According to r2SCAN, Cu$_2$La$_2$O$_5$(100) (space group C2/m, No. 12) (film thickness 12.2 Å) has a surface energy of 0.61 J/m².
At the HSEsol level, Mo$_3$TaTi$_2$(11$\bar{2}$0) (space group P3m1, No. 156) (film thickness 6.8 Å) (remark: doubtful: it includes the strain energy of another functional's geometry) shows a surface energy of 2.81 J/m².
According to r2SCAN, Cl$_6$MnSnTl$_2$(10$\bar{1}$0) (space group R$\bar{3}$, No. 148) (film thickness 8.6 Å) (remark: not the ground state; doubtful: it includes the strain energy of another functional's geometry) has a surface energy of 0.12 J/m².
According to HSE06, the (001) surface of WVO4 (space group P-421m) (11.1 Å film) (remark: doubtful: it includes the strain energy of another functional's geometry) has a surface energy of 0.25 J/m².
According to HSE06, Mg$_5$Zn(11$\bar{2}$0) (space group P$\bar{6}$m2, No. 187) (film thickness 6.3 Å) (remark: doubtful: it includes the strain energy of another functional's geometry) has a surface energy of 0.75 J/m².
According to r2SCAN+D4+SOC, Mg$_2$STe(11$\bar{2}$0) (space group R3m, No. 160) (film thickness 12.8 Å) (remark: doubtful: it includes the strain energy of another functional's geometry) has a surface energy of 0.42 J/m².
According to BEEF-vdW, Cu$_2$HfIn(110) (space group Fm$\bar{3}$m, No. 225) (film thickness 8.9 Å) (remark: doubtful: it includes the strain energy of another functional's geometry) has a surface energy of 1.43 J/m².
At the TM level, the (010) surface of CrIrNi (space group P21/m) (10.4 Å film) (remark: doubtful: it includes the strain energy of another functional's geometry) shows a surface energy of 3.01 J/m².
At the PBEsol level, AlB2-type B$_2$Cr(11$\bar{2}$0) (space group P6/mmm, No. 191) (film thickness 5.9 Å) shows a surface energy of 2.76 J/m².
According to HISS, Al$_4$As$_2$GaSb$_3$(100) (space group I$\bar{4}$m2, No. 119) (film thickness 8.4 Å) (remark: doubtful: it includes the strain energy of another functional's geometry) has a surface energy of 0.70 J/m².
At the PET-MAD-S 1.6 (machine-learned potential) level, CaCu$_4$Zn$_4$(101) (space group I4/m, No. 87) (film thickness 7.6 Å) shows a surface energy of 1.25 J/m².
At the HISS+SOC level, BaGeIr(100) (space group P4/nmm, No. 129) (film thickness 4.2 Å) (remark: doubtful: it includes the strain energy of another functional's geometry) shows a surface energy of 0.90 J/m².
According to TPSS, the (100) surface of AcHO2 (space group P21/m) (13.0 Å film) (remark: doubtful: it includes the strain energy of another functional's geometry) has a surface energy of 0.43 J/m².
At the r2SCAN level, Pd$_5$Sn(100) (space group C2/m, No. 12) (film thickness 4.1 Å) shows a surface energy of 1.67 J/m².
According to r2SCAN, C$_2$SiTa(010) (space group Cm, No. 8) (film thickness 4.9 Å) has a surface energy of 2.01 J/m².
At the EAM (force field) level, MoSi2-type AlAu$_2$(100) (film thickness 6.7 Å) shows a surface energy of 1.08 J/m².